{"formula": "HfZrO4", "sg": "Pc", "case": "N on O's site next to Ta on Hf's site, polar orthorhombic phase, Hf and Zr in alternate (001) planes, charge 0, on the O site with 2 Hf at 2.13 to 2.25 Å and 2 Zr at 2.13 to 2.26 Å, atom: Zr with 6 O at 2.05 to 2.28 Å and 1 N at 2.12 Å, 2.1 Å from the defect", "xc": "r²SCAN", "Bader charge of Zr (ground state) [e]": 2.63, "change in the Bader charge of Zr (from the perfect crystal) [e]": -0.04}
{"formula": "tetragonal O4 Si1 Zr1", "sg": "I41/amd, no. 141", "case": "complex formed by La incorporated on the Zr sublattice and P incorporated on the Si sublattice, charge -2", "xc": "r²SCAN", "Bader charge of Zr (one atom 4.3 Å from the defect's centre) [e]": 2.69, "Bader charge of O (mean over 2 atoms 4.6 Å from the defect's centre, the lower in value of 2 sorts there) [e]": -1.50, "Bader charge of O (one atom 4.6 Å from the defect's centre, the higher in value of 2 sorts there) [e]": -1.45}
{"formula": "bare Si(100) p(2×2) surface with tilted dimers", "case": "Zr atom (bonded to 4 N, and to 2 Si of the surface) of intact adsorbed Zr(NEtMe)4, coverage 0.42 per nm²", "xc": "r2SCAN on r2SCAN+rVV10 geometries", "remark": "partly dissociated, with a bond stretched by over 18%", "Bader charge of Zr (ground state) [e]": 2.25}
{"formula": "Ge(100)-(2×1), with one OH and one H on each dimer, and every OH on the same side of the row", "case": "Zr atom (in Cl3Zr; bonded to 3 Cl, and to 2 O of the surface) of the adsorbed product of the step O-H* + ZrCl4 → O-ZrCl3* + HCl, coverage 0.78 per nm²", "xc": "r2SCAN on r2SCAN+rVV10 geometries", "remark": "the product may have lower forms; less sure, as electrons probably drifted into a level that the hole pulls down", "Bader charge of Zr (with the core hole, counting its charge) [e]": 2.39, "adsorbate's gain of Bader electrons with the core hole (which overstates the charge transfer)": 0.49}